Relaxed structures from a DFT study of Ti on Ge's site at the perfect screw dislocation in Ge (Fd-3m)

They can include metastable forms and reference structures, such as a clean host or a free molecule. Learned potentials proposed many of the starting structures, and made any amorphous part.

The defect in the dipole's cell (Ge575Ti), relaxed in r2SCAN:
576
Lattice="21.2816 -19.7002 2.0054 20.7081 19.7002 -2.014 0 0 16.0607" pbc="T T T"
Ge 30.164 10.251 -1.003
Ge 27.832 9.479 -0.774
Ge 13.869 6.904 -0.658
Ge 13.877 9.362 -0.723
Ge 25.521 6.194 -0.561
Ge 16.192 10.206 -0.582
Ge 23.175 10.286 -0.567
Ge 25.487 13.589 -0.607
Ge 18.555 6.139 -0.488
Ge 20.869 6.983 -0.477
Ge 20.858 9.443 -0.522
Ge 16.189 12.667 -0.549
Ge 23.167 12.747 -0.515
Ge 18.503 13.507 -0.472
Ge 18.587 3.682 -0.342
Ge 18.478 15.965 -0.336
Ge 20.783 16.82 -0.314
Ge 20.718 19.275 -0.058
Ge 14.189 -0.472 0.05
Ge 16.446 0.385 -0.033
Ge 40.814 0.404 0.002
Ge 5.839 0.471 0.083
Ge 30.068 0.549 0.288
Ge 25.751 -3.664 0.412
Ge 14.113 -2.936 0.374
Ge 5.716 2.92 0.372
Ge 36.073 3.624 0.398
Ge 33.759 2.757 0.522
Ge 28.069 -2.817 0.557
Ge 8.049 3.67 0.629
Ge 11.823 -6.295 0.747
Ge 11.834 -3.875 0.668
Ge 8.048 6.15 0.732
Ge 30.464 -6.971 0.872
Ge 31.348 6.969 0.878
Ge 31.351 9.431 0.95
Ge 10.365 9.42 1.01
Ge 9.47 -6.988 1.084
Ge 10.362 6.953 1.092
Ge 32.778 -6.168 1.23
Ge 28.995 6.277 1.215
Ge 12.701 10.194 1.237
Ge 32.776 -3.688 1.333
Ge 28.985 3.858 1.294
Ge 26.675 10.289 1.286
Ge 26.674 12.757 1.347
Ge 7.064 -2.775 1.438
Ge 12.754 2.8 1.405
Ge 15.052 6.109 1.4
Ge 17.364 9.402 1.443
Ge 24.349 9.471 1.423
Ge 15.014 13.483 1.447
Ge 22.042 6.168 1.538
Ge 17.372 6.943 1.493
Ge 24.357 7.012 1.457
Ge 19.681 10.244 1.485
Ge 19.67 12.702 1.53
Ge 21.983 13.546 1.519
Ge 4.75 -3.643 1.562
Ge 35.109 -2.938 1.588
Ge 26.706 2.92 1.588
Ge 15.072 3.647 1.552
Ge 10.754 -0.566 1.674
Ge 19.761 2.858 1.702
Ge 22.067 3.708 1.678
Ge 21.95 16.003 1.663
Ge 34.985 -0.49 1.877
Ge 26.632 0.456 1.912
Ge 17.539 -0.447 2.035
Ge 24.374 -0.398 1.994
Ge 2.295 0.427 1.982
Ge 12.971 0.371 1.964
Ge 19.842 0.405 1.982
Ge 37.303 0.374 1.984
Ge 6.974 -0.34 2.115
Ge 20.041 -16.841 2.273
Ge 22.347 -15.986 2.295
Ge 22.235 -3.699 2.304
Ge 17.591 -2.903 2.274
Ge 24.541 -2.845 2.348
Ge 22.321 -13.527 2.432
Ge 19.954 -7 2.437
Ge 15.286 -3.753 2.382
Ge 37.256 2.823 2.354
Ge 4.546 3.739 2.386
Ge 17.656 -12.767 2.476
Ge 24.636 -12.685 2.511
Ge 17.644 -10.305 2.529
Ge 19.963 -9.461 2.473
Ge 15.298 -6.211 2.522
Ge 22.269 -6.157 2.451
Ge 15.335 -13.608 2.568
Ge 24.634 -10.224 2.55
Ge 26.956 -6.922 2.622
Ge 10.624 -2.892 2.614
Ge 12.976 -9.497 2.732
Ge 26.952 -9.38 2.687
Ge 12.985 -7.046 2.741
Ge 29.311 -3.653 2.694
Ge 32.545 3.638 2.659
Ge 29.294 -6.127 2.815
Ge 9.201 3.008 2.763
Ge 32.542 6.108 2.803
Ge 30.097 0.594 2.93
Ge 9.103 0.598 3.047
Ge 30.172 10.265 3.017
Ge 33.983 -7.053 3.235
Ge 8.298 -6.13 3.163
Ge 30.195 3.003 3.214
Ge 11.551 6.115 3.171
Ge 8.315 -3.655 3.283
Ge 11.553 3.644 3.315
Ge 27.844 7.018 3.287
Ge 13.867 9.4 3.3
Ge 27.843 9.479 3.273
Ge 31.621 -2.892 3.362
Ge 13.874 6.934 3.365
Ge 16.192 10.215 3.434
Ge 23.172 10.277 3.447
Ge 25.484 13.576 3.395
Ge 18.547 6.131 3.525
Ge 25.522 6.2 3.462
Ge 20.863 6.976 3.534
Ge 20.854 9.435 3.49
Ge 16.182 12.673 3.467
Ge 23.165 12.737 3.497
Ge 18.497 13.516 3.546
Ge 36.282 -3.759 3.591
Ge 3.546 -2.839 3.631
Ge 16.264 2.82 3.619
Ge 25.54 3.743 3.59
Ge 38.59 -2.915 3.694
Ge 23.236 2.893 3.708
Ge 18.576 3.671 3.67
Ge 18.471 15.976 3.684
Ge 20.777 16.825 3.707
Ge 38.534 -0.457 3.934
Ge 27.968 -0.343 3.863
Ge 3.381 -0.396 3.984
Ge 21.005 -0.42 4.022
Ge 16.309 0.373 3.99
Ge 23.287 0.439 3.99
Ge 33.966 0.369 4.012
Ge 40.836 0.397 3.988
Ge 20.695 19.279 3.988
Ge 13.99 -0.489 4.099
Ge 5.638 0.458 4.066
Ge 23.529 -16.823 4.265
Ge 18.862 -16.029 4.316
Ge 18.759 -3.718 4.297
Ge 21.07 -2.875 4.279
Ge 31.75 -0.569 4.303
Ge 18.781 -6.172 4.427
Ge 25.743 -3.641 4.423
Ge 14.112 -2.937 4.388
Ge 5.713 2.922 4.39
Ge 36.065 3.643 4.427
Ge 18.833 -13.568 4.462
Ge 25.808 -13.503 4.521
Ge 21.15 -12.722 4.451
Ge 21.134 -10.256 4.48
Ge 16.459 -9.489 4.544
Ge 23.458 -9.417 4.542
Ge 16.472 -7.028 4.517
Ge 23.452 -6.955 4.486
Ge 28.059 -2.778 4.54
Ge 14.162 -12.79 4.624
Ge 25.773 -6.109 4.582
Ge 11.779 -3.688 4.644
Ge 33.747 2.798 4.571
Ge 28.131 -12.688 4.695
Ge 14.149 -10.334 4.688
Ge 28.139 -10.231 4.704
Ge 11.78 -6.167 4.749
Ge 7.992 3.86 4.685
Ge 8.003 6.28 4.764
Ge 30.469 -6.986 4.893
Ge 31.355 6.95 4.882
Ge 30.466 -9.446 4.965
Ge 10.369 9.429 5.028
Ge 31.353 9.417 4.961
Ge 9.465 -6.968 5.11
Ge 10.358 6.968 5.101
Ge 32.823 -6.298 5.229
Ge 29.041 6.149 5.243
Ge 32.831 -3.878 5.307
Ge 29.043 3.67 5.348
Ge 12.697 10.212 5.284
Ge 26.658 10.314 5.299
Ge 7.075 -2.817 5.42
Ge 15.051 6.092 5.412
Ge 24.343 9.471 5.44
Ge 26.657 12.77 5.367
Ge 12.764 2.761 5.452
Ge 17.371 6.937 5.509
Ge 24.347 7.012 5.474
Ge 17.364 9.399 5.456
Ge 19.683 10.242 5.498
Ge 19.674 12.703 5.54
Ge 15.017 13.485 5.472
Ge 21.99 13.549 5.53
Ge 4.756 -3.663 5.563
Ge 35.109 -2.943 5.601
Ge 26.71 2.921 5.604
Ge 15.08 3.625 5.57
Ge 22.033 6.172 5.552
Ge 9.072 0.55 5.689
Ge 19.753 2.859 5.713
Ge 22.059 3.714 5.689
Ge 21.962 16.009 5.674
Ge 35.182 -0.482 5.925
Ge 26.833 0.473 5.893
Ge 17.535 -0.455 6.002
Ge 6.857 -0.389 5.979
Ge 24.514 -0.388 6.003
Ge 19.818 0.404 5.971
Ge 37.44 0.366 6.006
Ge 12.854 0.326 6.129
Ge 2.289 0.433 6.056
Ge 20.044 -16.85 6.281
Ge 22.359 -16.023 6.293
Ge 22.247 -3.689 6.324
Ge 17.586 -2.909 6.285
Ge 22.337 -13.57 6.429
Ge 19.949 -6.975 6.441
Ge 15.282 -3.76 6.401
Ge 24.56 -2.834 6.375
Ge 37.266 2.808 6.36
Ge 4.542 3.74 6.4
Ge 17.657 -12.756 6.494
Ge 24.642 -12.692 6.526
Ge 17.632 -10.292 6.533
Ge 19.941 -9.43 6.464
Ge 15.299 -6.218 6.53
Ge 22.277 -6.149 6.47
Ge 15.339 -13.595 6.596
Ge 24.648 -10.228 6.562
Ge 26.953 -6.95 6.629
Ge 9.202 2.874 6.63
Ge 12.975 -9.497 6.719
Ge 26.974 -9.417 6.688
Ge 12.977 -7.037 6.705
Ge 29.271 -3.66 6.678
Ge 32.508 3.639 6.708
Ge 29.276 -6.132 6.822
Ge 10.627 -3.021 6.777
Ge 32.524 6.113 6.829
Ge 31.719 -0.614 6.944
Ge 30.17 10.251 7.026
Ge 10.726 -0.612 7.062
Ge 8.278 -6.127 7.188
Ge 31.623 -3.024 7.229
Ge 11.53 6.109 7.179
Ge 33.977 -7.031 7.303
Ge 8.276 -3.658 7.331
Ge 11.512 3.636 7.299
Ge 27.834 7.028 7.251
Ge 13.874 9.363 7.307
Ge 27.836 9.479 7.256
Ge 30.198 2.878 7.378
Ge 13.868 6.905 7.372
Ge 16.191 10.207 7.448
Ge 25.488 13.589 7.423
Ge 18.554 6.139 7.543
Ge 25.521 6.194 7.469
Ge 20.858 9.443 7.508
Ge 23.175 10.286 7.464
Ge 16.189 12.667 7.482
Ge 23.167 12.747 7.516
Ge 36.279 -3.759 7.605
Ge 3.568 -2.843 7.636
Ge 16.282 2.828 7.645
Ge 25.535 3.737 7.609
Ge 20.869 6.983 7.553
Ge 18.503 13.508 7.559
Ge 38.584 -2.911 7.721
Ge 23.228 2.892 7.714
Ge 18.587 3.681 7.689
Ge 18.478 15.966 7.695
Ge 20.783 16.821 7.717
Ge 33.848 0.322 7.877
Ge 38.532 -0.457 8.004
Ge 3.522 -0.395 8.007
Ge 20.981 -0.422 8.01
Ge 27.855 -0.382 8.028
Ge 16.447 0.382 7.998
Ge 23.282 0.435 7.956
Ge 40.814 0.403 8.033
Ge 20.719 19.277 7.974
Ge 14.19 -0.474 8.08
Ge 5.839 0.471 8.115
Ge 23.517 -16.809 8.301
Ge 18.86 -16.043 8.327
Ge 18.755 -3.726 8.315
Ge 21.062 -2.876 8.291
Ge 30.071 0.553 8.319
Ge 21.15 -12.782 8.43
Ge 25.759 -3.649 8.442
Ge 14.115 -2.938 8.404
Ge 5.716 2.92 8.403
Ge 36.07 3.622 8.43
Ge 18.828 -13.59 8.472
Ge 25.811 -13.501 8.546
Ti 21.157 -10.263 8.511
Ge 16.465 -7.03 8.535
Ge 23.476 -6.943 8.502
Ge 18.781 -6.186 8.454
Ge 14.148 -12.775 8.644
Ge 16.47 -9.49 8.57
Ge 23.528 -9.397 8.582
Ge 25.79 -6.106 8.595
Ge 28.077 -2.808 8.589
Ge 33.756 2.757 8.553
Ge 14.143 -10.307 8.706
Ge 11.836 -3.876 8.698
Ge 8.048 3.671 8.66
Ge 28.125 -12.665 8.764
Ge 28.132 -10.211 8.757
Ge 11.825 -6.296 8.777
Ge 8.048 6.15 8.764
Ge 30.465 -6.97 8.902
Ge 31.349 6.97 8.908
Ge 30.468 -9.437 8.983
Ge 10.364 9.421 9.043
Ge 31.355 9.431 8.982
Ge 9.472 -6.988 9.114
Ge 10.362 6.953 9.123
Ge 28.996 6.278 9.245
Ge 32.779 -6.167 9.261
Ge 28.986 3.859 9.324
Ge 12.7 10.195 9.268
Ge 26.676 10.288 9.316
Ge 32.777 -3.687 9.363
Ge 12.754 2.799 9.435
Ge 15.052 6.108 9.429
Ge 26.674 12.756 9.377
Ge 7.064 -2.775 9.469
Ge 17.372 6.943 9.523
Ge 24.357 7.012 9.487
Ge 17.363 9.402 9.473
Ge 24.349 9.471 9.453
Ge 19.68 10.244 9.515
Ge 15.015 13.484 9.478
Ge 21.983 13.546 9.549
Ge 4.75 -3.643 9.593
Ge 35.11 -2.937 9.619
Ge 26.707 2.921 9.619
Ge 15.072 3.647 9.581
Ge 22.042 6.168 9.568
Ge 19.669 12.702 9.56
Ge 10.755 -0.567 9.704
Ge 19.761 2.858 9.732
Ge 22.067 3.708 9.708
Ge 21.95 16.003 9.694
Ge 34.985 -0.489 9.907
Ge 26.633 0.457 9.943
Ge 24.375 -0.397 10.025
Ge 2.293 0.434 10.018
Ge 12.971 0.371 9.994
Ge 19.842 0.404 10.013
Ge 37.304 0.375 10.015
Ge 17.541 -0.452 10.067
Ge 6.974 -0.341 10.145
Ge 20.041 -16.841 10.304
Ge 22.351 -15.993 10.331
Ge 22.236 -3.701 10.334
Ge 17.594 -2.908 10.308
Ge 15.287 -3.755 10.414
Ge 24.541 -2.843 10.379
Ge 37.257 2.824 10.385
Ge 4.546 3.74 10.418
Ge 22.322 -13.534 10.46
Ge 17.653 -12.766 10.506
Ge 24.638 -12.682 10.541
Ge 19.947 -6.993 10.481
Ge 22.27 -6.159 10.48
Ge 15.333 -13.609 10.599
Ge 17.616 -10.301 10.58
Ge 24.677 -10.218 10.594
Ge 19.923 -9.456 10.557
Ge 15.299 -6.212 10.553
Ge 10.625 -2.893 10.644
Ge 26.986 -9.375 10.733
Ge 26.963 -6.917 10.655
Ge 29.315 -3.649 10.726
Ge 32.545 3.639 10.691
Ge 12.981 -9.498 10.766
Ge 12.987 -7.047 10.772
Ge 29.3 -6.123 10.847
Ge 9.201 3.007 10.794
Ge 32.542 6.108 10.834
Ge 30.097 0.595 10.961
Ge 30.172 10.265 11.048
Ge 9.104 0.597 11.078
Ge 8.298 -6.131 11.193
Ge 30.195 3.004 11.245
Ge 11.551 6.115 11.202
Ge 33.983 -7.052 11.266
Ge 8.315 -3.656 11.313
Ge 11.553 3.644 11.345
Ge 27.843 7.019 11.317
Ge 13.866 9.4 11.33
Ge 27.842 9.479 11.303
Ge 31.624 -2.889 11.393
Ge 13.874 6.934 11.395
Ge 25.484 13.575 11.425
Ge 25.522 6.201 11.493
Ge 20.854 9.435 11.52
Ge 16.192 10.215 11.464
Ge 23.171 10.277 11.476
Ge 16.182 12.674 11.497
Ge 23.165 12.737 11.527
Ge 36.283 -3.757 11.622
Ge 16.263 2.819 11.648
Ge 25.54 3.743 11.621
Ge 18.547 6.131 11.555
Ge 20.863 6.976 11.564
Ge 18.497 13.516 11.576
Ge 38.591 -2.912 11.725
Ge 3.546 -2.84 11.662
Ge 23.236 2.894 11.739
Ge 18.576 3.671 11.699
Ge 18.471 15.976 11.715
Ge 20.777 16.826 11.738
Ge 27.969 -0.343 11.894
Ge 38.536 -0.454 11.966
Ge 3.381 -0.396 12.015
Ge 16.309 0.373 12.019
Ge 23.287 0.44 12.022
Ge 33.968 0.372 12.043
Ge 40.837 0.402 12.019
Ge 20.695 19.28 12.018
Ge 13.989 -0.489 12.129
Ge 21.005 -0.42 12.053
Ge 5.638 0.458 12.097
Ge 23.526 -16.813 12.31
Ge 18.862 -16.027 12.347
Ge 18.761 -3.72 12.337
Ge 21.07 -2.875 12.31
Ge 31.752 -0.566 12.334
Ge 14.111 -2.938 12.418
Ge 5.714 2.922 12.421
Ge 18.833 -13.566 12.49
Ge 21.149 -12.718 12.478
Ge 21.136 -10.254 12.542
Ge 23.454 -6.954 12.515
Ge 18.783 -6.176 12.478
Ge 25.743 -3.641 12.453
Ge 36.067 3.645 12.458
Ge 25.809 -13.502 12.551
Ge 16.454 -9.488 12.6
Ge 23.463 -9.417 12.568
Ge 16.472 -7.028 12.55
Ge 25.774 -6.108 12.613
Ge 28.06 -2.777 12.572
Ge 33.749 2.8 12.602
Ge 14.162 -12.789 12.656
Ge 28.131 -12.687 12.728
Ge 14.146 -10.333 12.731
Ge 11.779 -3.688 12.674
Ge 7.993 3.859 12.716
Ge 28.149 -10.23 12.753
Ge 11.779 -6.167 12.779
Ge 8.003 6.279 12.796
Ge 30.471 -6.984 12.926
Ge 31.354 6.95 12.913
Ge 30.473 -9.445 13.004
Ge 31.348 9.417 12.994
Ge 9.465 -6.968 13.141
Ge 10.358 6.968 13.132
Ge 10.373 9.429 13.063
Ge 32.825 -6.295 13.261
Ge 32.833 -3.876 13.339
Ge 29.04 6.149 13.274
Ge 12.699 10.213 13.316
Ge 26.656 10.314 13.329
Ge 7.074 -2.818 13.45
Ge 29.042 3.67 13.379
Ge 15.051 6.092 13.442
Ge 26.657 12.769 13.397
Ge 12.764 2.761 13.482
Ge 17.371 6.937 13.539
Ge 24.347 7.012 13.504
Ge 17.364 9.399 13.486
Ge 24.342 9.471 13.469
Ge 19.683 10.242 13.528
Ge 15.017 13.485 13.502
Ge 4.757 -3.665 13.592
Ge 35.112 -2.939 13.632
Ge 26.71 2.92 13.635
Ge 15.08 3.625 13.6
Ge 22.033 6.172 13.582
Ge 19.674 12.702 13.57
Ge 21.99 13.548 13.56
Ge 9.072 0.55 13.719
Ge 19.753 2.859 13.743
Ge 22.059 3.714 13.719
Ge 21.961 16.009 13.703
Ge 26.832 0.472 13.924
Ge 17.534 -0.452 14.033
Ge 35.187 -0.476 13.956
Ge 6.857 -0.389 14.009
Ge 24.513 -0.389 14.034
Ge 19.818 0.404 14.001
Ge 37.445 0.376 14.037
Ge 2.288 0.435 14.085
Ge 12.854 0.326 14.158
Ge 20.047 -16.844 14.313
Ge 22.353 -15.994 14.337
Ge 17.583 -2.905 14.318
Ge 15.28 -3.759 14.432
Ge 22.247 -3.688 14.354
Ge 24.559 -2.836 14.405
Ge 37.279 2.82 14.39
Ge 4.542 3.741 14.43
Ge 22.327 -13.533 14.472
Ge 17.658 -12.756 14.525
Ge 19.968 -9.451 14.546
Ge 19.96 -6.991 14.489
Ge 22.277 -6.148 14.498
Ge 15.339 -13.594 14.626
Ge 24.642 -12.691 14.555
Ge 17.649 -10.296 14.579
Ge 24.634 -10.232 14.591
Ge 15.297 -6.217 14.562
Ge 26.961 -9.417 14.726
Ge 12.975 -7.036 14.736
Ge 26.952 -6.951 14.66
Ge 29.271 -3.661 14.709
Ge 9.203 2.873 14.661
Ge 32.507 3.638 14.739
Ge 12.967 -9.496 14.756
Ge 10.626 -3.021 14.808
Ge 29.275 -6.132 14.854
Ge 32.522 6.113 14.859
Ge 31.72 -0.614 14.975
Ge 10.725 -0.612 15.093
Ge 8.277 -6.127 15.219
Ge 11.531 6.109 15.209
Ge 33.978 -7.03 15.334
Ge 31.623 -3.024 15.26
Ge 11.513 3.635 15.329
Ge 27.833 7.028 15.281
Ge 8.275 -3.658 15.361
Ge 30.197 2.875 15.408
Ge 36.28 -3.758 15.635
Ge 25.535 3.737 15.639
Ge 3.568 -2.846 15.665
Ge 16.281 2.83 15.675
Ge 23.227 2.892 15.744
Ge 38.584 -2.91 15.751
Ge 33.849 0.323 15.907
Ge 38.532 -0.457 16.034
Ge 3.522 -0.398 16.033
Ge 20.98 -0.421 16.04
Ge 23.281 0.436 15.986
Ge 27.851 -0.388 16.058
Ge 23.516 -16.807 16.331
Ge 18.755 -3.723 16.345
Ge 21.062 -2.875 16.321
Ge 18.874 -16.021 16.358
Ge 18.841 -13.564 16.503
Ge 21.155 -12.722 16.49
Ge 21.147 -10.264 16.539
Ge 23.452 -6.961 16.531
Ge 18.779 -6.184 16.484
Ge 25.81 -13.501 16.576
Ge 16.47 -9.489 16.601
Ge 23.463 -9.42 16.584
Ge 16.464 -7.029 16.565
Ge 25.772 -6.126 16.625
Ge 14.147 -12.776 16.675
Ge 14.142 -10.307 16.737
Ge 28.124 -12.665 16.793
Ge 28.128 -10.211 16.788
Ge 30.465 -9.438 17.014
